First-principles data

La2Pd3CuAl4 (space group P-4m2)
functional: HSE
electronic DOS in a window of about ±0.4 eV centered on the Fermi energy: 0.564 states/eV per atom

HfZrAsP (space group P6_3mc), zirconium-site sodium, 1 out of 8
functional: r2SCAN+SOC
electronic DOS in a window of about ±0.4 eV centered on the Fermi energy: 0.323 states/eV per atom

PtPd3In4 (space group R-3m), neutral palladium vacancy defect (8-fold site), calculated in a cell of 32 atoms
functional: HSE
electronic DOS in a window of about ±0.4 eV centered on the Fermi energy: 0.304 states/eV per atom

LiCo2O4 spinel
functional: LDA
electronic DOS in a window of about ±0.4 eV centered on the Fermi energy: 0.808 states/eV per atom
electron spin polarization in an energy window around E_F: -48.09 %
maximum spin magnetic moment on a single atom: 0.416 Bohr magnetons